Computed values

According to DFT (PBEsol), LaIrIn2(010) surface in Cmcm, no. 63 (10.2 Å thick film) has a work function of 3.22 eV.
At the PBEsol+DMFT level, the (100) surface of Ta4CoSi in I422 (9.2 Å film) shows a largest lasting moment of a d shell in the paramagnet of 0.152 μB, a largest instantaneous moment of a d shell of 1.462 μB and a mass enhancement of the quasiparticles of 1.071.